Simulation summary

HfSiO4 (space group I41/amd), La on Hf's site next to a vacancy of O, charge 0, spin 1/2, about Cs symmetry, nucleus: O with 1 Si at 1.61 Å, 1 Hf at 2.16 Å and 1 La at 2.31 Å, 5.65 Å from the atom with the most spin / PBEsol on HSE06 geometries (remark: this charge is never the stable one) / ¹⁷O isotropic hyperfine coupling constant -7.25 MHz / uniaxial hyperfine constant b of the oxygen-17 nucleus (A∥ = a + 2b) -0.94 MHz / C_Q(¹⁷O) -2.63 MHz / integrated spin magnetization in the atom's Voronoi volume 0.006 electrons
monoclinic zirconium oxide (space group P21/c), lanthanum-on-zirconium substitution complexed with a germanium-on-zirconium substitution, charge 0, spin 1/2, about C1 symmetry, nucleus: O with 3 Zr at 2.05 to 2.17 Å, 2.7 Å from the atom with the most spin / DD-PBE0 on HSE06 geometries (remark: a lower, rearranged state exists) / ¹⁷O isotropic hyperfine coupling constant -2.95 MHz / uniaxial hyperfine constant b of the oxygen-17 nucleus (A∥ = a + 2b) -3.38 MHz / C_Q(¹⁷O) -0.60 MHz / integrated spin magnetization in the atom's Voronoi volume 0.018 electrons
β-gallia (space group C2/m), antimony-on-gallium substitution, charge +1, spin 1/2, on the Ga site with 6 O at a mean 2.00 Å, about Cs symmetry, nucleus: O with 2 Ga at 1.86 to 1.99 Å and 1 Sb at 2.05 Å, 2.05 Å from the atom with the most spin, mean of 2 alike / HSE06 hybrid DFT (remark: this charge is never the stable one) / ¹⁷O isotropic hyperfine coupling constant -108 MHz / uniaxial hyperfine constant b of the oxygen-17 nucleus (A∥ = a + 2b) -16.5 MHz / C_Q(¹⁷O) 5.58 MHz / quadrupolar asymmetry parameter η_Q 0.30 / integrated spin magnetization in the atom's Voronoi volume 0.102 electrons / integrated s spin density inside the atomic PAW sphere 0.012 electrons
monoclinic hafnium dioxide, osmium-on-hafnium substitution, charge +3, spin 1/2, about C1 symmetry, nucleus: O with 1 Os at 1.94 Å and 3 Hf at 2.27 to 2.43 Å, 1.94 Å from the atom with the most spin / DD-PBE0 on HSE06 geometries / ¹⁷O isotropic hyperfine coupling constant -5.70 MHz / uniaxial hyperfine constant b of the oxygen-17 nucleus (A∥ = a + 2b) -15.7 MHz / C_Q(¹⁷O) -6.75 MHz / integrated spin magnetization in the atom's Voronoi volume 0.079 electrons
wurtzite zinc(II) oxide (space group P63mc), missing oxygen atom complexed with a silver-on-zinc substitution, charge +2, spin 1/2, about Cs symmetry, nucleus: O with 3 Zn at 1.98 to 2.01 Å and 1 Ag at 2.13 Å, 2.13 Å from the atom with the most spin / DD-PBE0 on HSE06 geometries / ¹⁷O isotropic hyperfine coupling constant -55.8 MHz / uniaxial hyperfine constant b of the oxygen-17 nucleus (A∥ = a + 2b) -42.4 MHz / C_Q(¹⁷O) -4.90 MHz / integrated spin magnetization in the atom's Voronoi volume 0.255 electrons
cubic Y2O3 (space group Ia-3), vacancy of O next to a vacancy of Y, charge -2, spin 1/2, on the Y site with 6 O at a mean 2.28 Å, about C1 symmetry, nucleus: O with 4 Y at 2.22 to 2.34 Å, 4.29 Å from the atom with the most spin / DD-PBE0 on HSE06 geometries / ¹⁷O isotropic hyperfine coupling constant -11.0 MHz / uniaxial hyperfine constant b of the oxygen-17 nucleus (A∥ = a + 2b) -2.49 MHz / integrated spin magnetization in the atom's Voronoi volume 0.047 electrons
ordered Hf0.5Zr0.5O2 (space group Pc), silver-on-hafnium substitution, polar orthorhombic phase, Hf and Zr in alternate (001) planes, charge 0, spin 1/2, about C1 symmetry, nucleus: O with 2 Hf at 2.10 to 2.14 Å, 1 Zr at 2.19 Å and 1 O at 2.20 Å, 2.2 Å from the atom with the most spin / HSE06 hybrid DFT / ¹⁷O isotropic hyperfine coupling constant -54.0 MHz / uniaxial hyperfine constant b of the oxygen-17 nucleus (A∥ = a + 2b) -57.2 MHz / C_Q(¹⁷O) -4.76 MHz / quadrupolar asymmetry parameter η_Q 0.17 / integrated spin magnetization in the atom's Voronoi volume 0.348 electrons / integrated s spin density inside the atomic PAW sphere 0.009 electrons
rutile TiO2 (space group P42/mnm), Al on Ti's site next to Mg on Ti's site, charge 0, spin 1/2, about C1 symmetry, nucleus: O with 1 O at 1.33 Å, 1 Al at 2.04 Å and 1 Ti at 2.23 Å, with the most spin / PBEsol on HSE06 geometries (remark: a lower, rearranged state exists) / ¹⁷O isotropic hyperfine coupling constant -18.7 MHz / uniaxial hyperfine constant b of the oxygen-17 nucleus (A∥ = a + 2b) -68.2 MHz / C_Q(¹⁷O) -14.1 MHz / integrated spin magnetization in the atom's Voronoi volume 0.400 electrons
zircon-type ZrSiO4, phosphorus-on-silicon substitution complexed with a phosphorus-on-silicon substitution, charge +1, spin 1/2, about Cs symmetry, nucleus: O with 1 Si at 1.61 Å and 2 Zr at 2.19 to 2.21 Å, 2.21 Å from the atom with the most spin, mean of 2 alike / DD-PBE0 on HSE06 geometries (remark: this charge is never the stable one) / ¹⁷O isotropic hyperfine coupling constant 5.59 MHz / uniaxial hyperfine constant b of the oxygen-17 nucleus (A∥ = a + 2b) -2.14 MHz / integrated spin magnetization in the atom's Voronoi volume 0.043 electrons
sinoite (disilicon dinitride oxide), cobalt-on-silicon substitution, charge -1, spin 2, about C1 symmetry, nucleus: O with 1 Si at 1.59 Å and 1 Co at 1.79 Å, 1.79 Å from the atom with the most spin / HSE06 hybrid DFT / ¹⁷O isotropic hyperfine coupling constant -20.1 MHz / uniaxial hyperfine constant b of the oxygen-17 nucleus (A∥ = a + 2b) -2.80 MHz / C_Q(¹⁷O) -3.22 MHz / quadrupolar asymmetry parameter η_Q 0.33 / integrated spin magnetization in the atom's Voronoi volume 0.187 electrons / integrated s spin density inside the atomic PAW sphere 0.010 electrons
MgO (space group Fm-3m), B on Mg's site next to B on Mg's site, charge +1, spin 1/2, about C2 symmetry, nucleus: O with 6 Mg at 2.08 to 2.20 Å, 2.79 Å from the atom with the most spin, mean of 2 alike / DD-PBE0 on HSE06 geometries (remark: this charge is never the stable one) / ¹⁷O isotropic hyperfine coupling constant -1.58 MHz / uniaxial hyperfine constant b of the oxygen-17 nucleus (A∥ = a + 2b) -0.32 MHz / C_Q(¹⁷O) 0.65 MHz / integrated spin magnetization in the atom's Voronoi volume 0.000 electrons
alpha-quartz GeO2 (space group P3121), Hf on Ge's site, charge +1, spin 1/2, about C1 symmetry, nucleus: O with 1 Ge at 1.74 Å and 1 Hf at 1.90 Å, 3.05 Å from the atom with the most spin / HSE06 hybrid DFT / ¹⁷O isotropic hyperfine coupling constant -6.36 MHz / uniaxial hyperfine constant b of the oxygen-17 nucleus (A∥ = a + 2b) -9.57 MHz / C_Q(¹⁷O) -4.28 MHz / quadrupolar asymmetry parameter η_Q 0.58 / integrated spin magnetization in the atom's Voronoi volume 0.056 electrons / integrated s spin density inside the atomic PAW sphere 0.001 electrons